| Crystal | Symmetry | Method | Spectral width of the transparent region above the lowest plasmon frequency [eV] | Hyperbolic bandwidth [eV] | CIELAB chroma C*ab | CIE 1976 lightness (L*) | a* | Color coordinate b* |
|---|---|---|---|---|---|---|---|---|
| Sc3SeS2 | Immm | r2SCAN meta-GGA | 0.69 | 0.00 | 48 | 79.8 | -2 | 48 |
| Y2AsO | Pmmn | r2SCAN meta-GGA | 0.03 | 0.48 | 5 | 58.4 | -5 | -1 |
| 2H-tantalum diselenide | P6_3/mmc | r2SCAN meta-GGA | 0.50 | 0.47 | 7 | 59 | -4 | -5 |
| Sc3TeSe3 | I4_132 | r2SCAN meta-GGA | 0.00 | 0.00 | 11 | 63 | -11 | -2 |
| Cu7Zn9 | Pm-3m | r2SCAN meta-GGA | 0.00 | 0.00 | 36 | 78 | 36 | 3 |
| Nd4SbTe3 | Cmmm | r2SCAN+rVV10 | 0.00 | 0.00 | 14 | 52 | -7 | -12 |
| NaBa2O | Cmme | r2SCAN meta-GGA | 0.79 | 0.00 | 20 | 74 | 5 | 19 |
| Li2NiIn | F-43m | r2SCAN meta-GGA | 0.00 | 0.00 | 5 | 80 | 4 | -3 |
| CsNa6Hg4 | P4/mmm | r2SCAN meta-GGA | 0.00 | 0.00 | 30 | 86 | -11 | 27 |
| Zr7N8 | C2/m | r2SCAN+rVV10 | 0.00 | 0.00 | 46 | 67 | 20 | 41 |
| Pr5Bi4Te | I4/m | r2SCAN meta-GGA | 0.00 | 0.00 | 0.0 | 69 | 0.00 | 0.0 |
| Ba4HgO | Cmcm | r2SCAN meta-GGA | 0.00 | 0.00 | 12 | 73 | 4 | 11 |
| Ho2SBr2 | R-3m | r2SCAN meta-GGA | 0.00 | 1.49 | 25 | 68 | 14 | 20 |
| barium nickelate | Pm-3m | r2SCAN meta-GGA | 0.00 | 0.00 | 26 | 77.7 | 1 | 26 |
| half-Heusler MgAuSn | - | r2SCAN meta-GGA | 0.00 | 0.00 | 41.6 | 59 | 39 | -15 |
| Sr6BiO8 | Fm-3m | r2SCAN meta-GGA | 1.78 | 0.00 | 10 | 43 | -7 | 6 |